Calculated properties

| crystal | space group | case | functional | remark | result |
|---|---|---|---|---|---|
| hydroxylated m-HfO₂(001) at a bridging OH coverage of 7.6 nm⁻² | - | F atom (bonded to Mo; F-Mo 1.84 Å; one of 2 alike) of intact adsorbed MoF6, coverage 0.95 per nm² | r2SCAN ΔSCF on r2SCAN+rVV10 geometries | not checked against measurements; at best metastable, as a reacted form is lower | F 1s binding-energy shift excluding final-state relaxation, relative to F bound to Mo in gaseous MoF₆ -1.42 eV |
| ZnInGaO4 | R3m | As on O's site, ordered model, (1 Ga + 3 Zn)-coordinated O site, charge -1, no free-carrier scattering, 1e20 defects/cm³, averaged over directions | r2SCAN + T-matrix and Boltzmann transport | this method missed its lab check on dopants that give free carriers; the defect's scattering is probably a little low; the change in the bonds probably reaches beyond the atoms calculated; the real, disordered material conducts heat much less well | lattice thermal conductivity at 300 K with defect scattering from force-constant changes only 18.6 W m⁻¹ K⁻¹ |
| diamond-cubic Ge | - | Bi_Ge–C_Ge, at the measured lattice, charge 0, spin 1/2, about C3v symmetry, nucleus: Bi with 1 C at 2.56 Å and 3 Ge at 2.71 to 2.72 Å, part of the defect, 2.56 Å from the atom with the most spin | PBEsol on HSE06 geometries | the isotropic part lacks core polarization | Fermi contact hyperfine coupling of ²⁰⁹Bi 5135 MHz; anisotropic ²⁰⁹Bi hyperfine constant b (A∥ = a + 2b) 7.03 MHz |
| amorphous InGaO_x (In/Ga = 1/1) | - | Ga atom (with a share of the trapped electrons; neighbours O at 1.83, 1.85 and 1.85 Å; nearest metal In at 2.79 Å; 1.63 Å from the defect) at an O vacancy with one H 4.3 Å away (charge -1; as H on metal; the missing O was bonded to 1 In and 2 Ga; the metals nearest to the vacant site are Ga at 1.6 Å, Ga at 1.7 Å, In at 1.8 Å, Ga at 2.7 Å and Ga at 4.2 Å) | r2SCAN meta-GGA | such values missed their lab check; a learned potential made the glass; metals trap two of the electrons, and in HSE06 such forms are almost never as stable as charge +1; the sign means little, as η is near 1 | ⁷¹Ga C_Q 12.2 MHz; η (EFG) 0.87 |
| Al₂O₃ on InGaZn₄O₇ (both amorphous) | - | Zn atom (bonded to 3 O at 2.00 to 2.05 Å and 1 Zn at 2.78 Å; 1.7 Å from the defect's centre; 1.4 Å into the amorphous InGaZn4O7 from the interface) at an O vacancy (charge 0; 2.2 Å into the amorphous InGaZn4O7 from the interface) in a stack | r2SCAN ΔSCF on HSE06 geometries | atoms' shifts narrowly missed their lab check; one small model of the interface | Zn 2p binding energy shift with respect to the same atom without the defect 0.17 eV |
| B4 ZnO | - | Te_O defect, net spin 0 μB at charge +6 and 1 μB at charge +5 | HISS | the same atoms are lower as another defect; it has rearranged away from the named sites; one charge is never the lowest (negative U); an unsure charge correction; from an extrapolated curve; such values missed their lab check | relaxation energy in charge state +5, from the equilibrium geometry of charge state +6 2.37 eV |
| Fd-3m Ge_(1−x)Zn_x with x = 1.56% (6.8×10²⁰ substitutional Zn atoms per cm³) | - | periodic array of neutral dopants, at the undoped r2SCAN lattice, no spin-orbit coupling, conduction band edge taken at L | LAK on r2SCAN geometries | not checked against measurements | E(lowest split CBM level, doped) − E_CBM(undoped) 0.058 eV; spectral weight of the lowest level formed by splitting of the conduction band edge Ec 84 %; ΔEC on doping, 2nd-lowest sublevel of the split edge 0.275 eV; Bloch spectral weight of the next-to-lowest level of the split CB edge 11 % |
| SiO₂/Si(110) stack | - | Si atom (bonded to 1 F at 1.60 Å and 3 Si at 2.34 to 2.36 Å; bonded to the added F; 0.8 Å into the Si from the interface) at a Si dangling bond (backed by three Si, a centre of the Pb family) with added F (charge 0; 0.1 Å into the Si from the interface) in a stack | r2SCAN ΔSCF on HSE06 geometries | atoms' shifts narrowly missed their lab check; one small model of the interface; the frozen core made Si's shifts 12% too large in test molecules | Si 2p binding energy minus its mean over interior atoms of the silicon without the defect 0.86 eV |
| unmodified gold (111) | - | ordered monolayer of the phosphonic acid C18H39O3P (R-PO(OH)2 → RPO3* + H2, R = octadecyl), 3.43 molecules per nm², 1 per cell | r2SCAN+rVV10 on rev-vdW-DF2 geometries | not checked against measurements; without the herringbone reconstruction | average reaction energy per adsorbate (uncoated surface and gas as reference, negative = favourable) -0.20 eV; surface work function prior to functionalisation 5.28 eV |
| interstitial O near the interface of amorphous HfO2 on amorphous InGaZnO4 | - | 1.6 Å into the amorphous InGaZnO4 from interface 1, bonded to 1 In + 1 O + 1 Zn at charge 0, bonded to 1 Hf + 1 In + 1 Zn at charge -2 | HISS | one site in one model; a metastable level in HSE06; the glass itself may hold the carrier; the same calculation in HSE06 missed its lab check | trap energy ET − EV for the 0/-1 transition, with respect to the a-InGaZnO₄ valence band 2.77 eV |
| wurtzite AlN | P63mc | C on N's site next to C on N's site, charge +1, spin 1/2, about Cs symmetry, nucleus: N with 4 Al at 1.88 to 1.90 Å, 3.23 Å from the atom with the most spin, mean of 2 alike | HSE06 hybrid DFT | this charge is never the stable one | isotropic ¹⁴N hfcc 3.92 MHz; ¹⁴N dipolar HFCC A_dip (A∥ = A_iso + 2A_dip) 1.15 MHz; ¹⁴N NQCC -0.33 MHz; quadrupole asymmetry parameter 0.26; spin density integrated over the atom's Voronoi cell 0.021 electrons; l = 0 projected spin population in the atom's PAW sphere 0.002 electrons |
| bare monoclinic ZrO₂(001) substrate | - | ordered monolayer of the thiol C8H18S (R-SH → RS* + H*, R = octyl, H* on a surface anion) | BEEF-vdW on rev-vdW-DF2 geometries | not checked against measurements; the surface may rebuild to a lower form; a small difference, which magnifies errors; at one density or more, includes a rearrangement of the surface | differential reaction energy per molecule from 2.48 to 3.73 molecules/nm² (negative = favorable) -1.2 eV |
| formation of solid tungsten from W(CO)₆(g) and 3 O₂(g) with release of 6 CO₂(g) | - | - | ωB97M(2) with measured sublimation enthalpies | the same calculation in ωB97M-V missed its lab check | enthalpy of reaction at 298 K -14.02 eV |
| RuCl₂(CO)₃* → RuCl₂(CO)₂* + CO* on H-precovered, Al-terminated RuAl(100) (13.0 H/nm²) | - | 1.07 nm² cell | harmonic transition-state theory on RPBE//rev-vdW-DF2 | the layer rearranges into a higher form than its reference, and a lower one may exist; it may split as it lands; the barrier may be too high, as the path starts above the reactants' lowest state; may be too fast, as any rise to the separated fragments isn't counted | lg(k_fwd/s⁻¹) at 200 °C 6.2; lg(k_fwd/s⁻¹) at 300 °C 7.5; lg(k_fwd/s⁻¹) at 400 °C 8.4 |
| (101) surface of α-cristobalite SiO₂ with a single-silanol density of 4.9 nm⁻² | - | surface O atom (bonded to H and Si, and to Al of the adsorbate; 0.1 Å below the adsorbate-free surface's top heavy atom) beside the adsorbed product of the step O-AlMe2* + N2O → O-AlMe(OMe)* + N2 (earlier: AlMe3 monomer binds at O-H and loses Me as CH4), coverage 0.61 per nm² | PBEsol ΔSCF on r2SCAN+rVV10 geometries | its lab check passed, but had no case like this; the product may have lower forms | BE(O 1s) relative to E_vac of the surface prior to adsorption (single-line experimental calibration) 539.95 eV; O 1s relative binding energy (substrate line set to zero) 2.01 eV |
| the gas-phase protolysis SiClF(CH3)2 + HF → SiClF2CH3 + CH4 | - | - | transition-state theory with Eckart tunneling on r2SCAN-D4//ωB97X-D3(BJ) | the same calculation in ωB97M-V missed its lab check on rates | log10 of the high-pressure-limit rate constant (cm³ molecule⁻¹ s⁻¹) at 100 °C -30.8; log10 of the high-pressure-limit rate constant (cm³ molecule⁻¹ s⁻¹) at 200 °C -27.2; log10 of the high-pressure-limit rate constant (cm³ molecule⁻¹ s⁻¹) at 300 °C -24.8; log10 of the high-pressure-limit rate constant (cm³ molecule⁻¹ s⁻¹) at 400 °C -23.1 |